Calculated properties

Compound, Symmetry, Method, Remark, Formation energy from the elements [eV per atom]
CuAu-ordered In0.5Ga0.5Sb, -, DFT-PBE, -, -0.12
Zn2InAlO5, P63/mmc, DFT (LDA), doubtful: it includes the strain energy of another functional's geometry, -2.16